According to HSE06 on r²SCAN geometries, InAlP2 (P-4m2) with Si replacing 3.12% of the P atoms, i.e. 6.8×10²⁰ Si atoms per cm³ (chemically ordered alloy, periodic neutral impurities, r2SCAN lattice of the undoped host, spin-orbit coupling neglected) (remark: not checked against measurements) has a CBM energy of the doped crystal relative to the pristine CBM, after alignment at the host cores of 0.014 eV, a band-unfolding weight of the CBM state of 99 %, a silicon character of the conduction band edge of 0.7 % and a conduction band edge spin splitting (minority minus majority) of 0.013 eV.

At the r²SCAN+rVV10 level, 18.6 H/nm² adsorbed on the initially bare 4H-SiC (11-20) surface (cell area 1.07 nm²) (remark: a rebuilt layer, which a real surface needn't reach) shows a Q_Bader (mean) of added H bound to 1 C of 0.02 e and a mean H-C bond distance for added H coordinated to 1 C of 1.094 Å.